First-principles data

[detailed balance with unit sticking on optB88-vdW//rev-vdW-DF2] SiH₂I₂(ads) on TiSi(210) (Si-term., b < c < a) (remark: the same calculation in rev-vdW-DF2 missed its lab check on binding energies; some starts fell apart, so it may be short-lived): log10 of the thermal desorption rate constant k_des in s⁻¹ at 200 °C = -3.9, log10 of the thermal desorption rate constant k_des in s⁻¹ at 300 °C = -0.3, log10 of the thermal desorption rate constant k_des in s⁻¹ at 400 °C = 2.2